With rVV10, we obtain for MgGe2I6 (space group C2/m) a heat of formation of -0.9 eV/atom. Calculations on SrTa₄O₁₁ (space group P6₃22) with r2SCANh yield a theoretical largest energy gap near the Fermi level of 4.878 eV and a theoretical occupied-unoccupied gap of 4.878 eV. Calculations on the (110) surface of TiNbV (space group P4/nmm) (8.9 Å film) with DFT-r2SCAN yield a N(E) within ~0.2 eV of E_F of 1.394 states/eV per atom. With DFT-r2SCAN, we obtain for GdPdTl(10-10) surface (space group P-62m) (film thickness 20.0 Å) a surface formation energy of 1.2 J m-2. With PET-OMat-S (machine-learned potential), we obtain for AgPtAu₂Al₄ (space group P2₁) a heat of formation of -0.5 eV/atom. Calculations on germanium incorporated on the aluminum sublattice (site 2 of 2) in ordered In₀.₅Al₀.₅Sb (space group R3m) (1 of 8 replaced) with DFT-HSE06 (remark: doubtful) yield a total magnetization of the cell of 0.250 μB and a largest local spin magnetic moment μ_spin of 0.033 μB. Calculations on the neutral copper interstitial in Sr₂MgS₃ (space group P-3m1) (24-atom simulation cell) with DFT-PBEsol (remark: doubtful) yield a total magnetization of the cell of 0.100 μB and a largest local spin magnetic moment μ_spin of 0.004 μB. With DFT-PBEsol, we obtain for EuNiSi₂(001) surface (space group Cmcm) (film thickness 6.0 Å) (remark: not the ground state) a work function Φ of 3.9 eV. Calculations on Mg₃Ir₂PdIn₃ (space group P-62m) with DFT-PBEsol yield an elastic stiffness coefficient c33 of 136.7 GPa, an elastic stiffness coefficient c44 of 43.48 GPa, a Hill-averaged Poisson ratio of 0.323, an isotropic aggregate V_P of 4.251 km/s, a polycrystalline transverse sound velocity of 2.174 km/s and a θ_D from elastic constants of 278.3 K. Calculations on the (11-20) surface of BaLa2Pt (space group R-3m) (4.2 Å film) with HISS yield a work function Φ of 2.6 eV. With rVV10, we obtain for a neutral bromine vacancy defect in NbOBrI₂ (space group C2/m) (30-atom simulation cell) a total magnetization of the cell of 1 μB. Calculations on MgSc₂Co(110) surface (space group P4/mmm) (film thickness 4.4 Å) with DFT-PBEsol yield a net magnetic moment μ of 0.0 μB per atom. With GFN1-xTB (tight binding), we obtain for Pt₇SbS₈ (space group C2) (close dopant pair) an E_int of the pair (< 0 for attraction) of -0.216 eV. Calculations on AuAsO₃(100) surface (space group C2/m) (film thickness 7.3 Å) with DFT-r2SCAN yield a surface formation energy of 0.7 J m-2. Calculations on Cu₂Ge (space group P4/nmm) with DFT-PBEsol yield a heat of formation of 0.0 eV/atom. With MS1, we obtain for the neutral hydrogen interstitial in BaIrGa₂ (space group P6₃/mmc) (32-atom simulation cell) a N(E) within ~0.4 eV of E_F of 0.611 states/eV per atom. Calculations on a freestanding sheet of VPdTe₄ (space group Cm) (1 monolayer) with MS0 (remark: doubtful) yield a work function Φ of 4.7 eV. Calculations on the (100) surface of LaAg2Al2 (space group P4/nmm) (11.0 Å film) with DFT-PBEsol yield a work function Φ of 3.8 eV. With TM, we obtain for Y substituting for La (14-fold site) in La3Ir2 (space group R-3) (1 in 18) (remark: doubtful: it includes the strain energy of another functional's geometry) a substitution energy of -0.3 eV. Calculations on a neutral strontium vacancy defect in BaSrSi (space group Pnma) (24-atom simulation cell) with DFT-r2SCAN yield a mean outward relaxation of the nearest neighbours around the defect of 0.138 Å and a maximum host-atom displacement Δr_max of 0.355 Å. With DFT-HSE06, we obtain for ordered Pt₂Ge₀.₂Si₀.₈ (space group C2/m) a N(E) within ~0.4 eV of E_F of 0.205 states/eV per atom. Calculations on the (110) surface of Nb2Ru3Al (space group P4/mmm) (8.7 Å film) with DFT-HSE06 (remark: doubtful: it includes the strain energy of another functional's geometry) yield a surface formation energy of 2.2 J m-2. Calculations on PdNiCu(110) surface (space group I4mm) (film thickness 5.6 Å) with DFT-HSE06 (remark: doubtful: the cells may be in different spin or electronic states, so their differences needn't come from the stated change) yield a work function Φ of 4.5 eV. With DFT-r2SCAN, we obtain for neutral arsenic on the selenium site in a sheet of AsSeCl (36-atom simulation cell) a largest local spin magnetic moment μ_spin of 0.054 μB.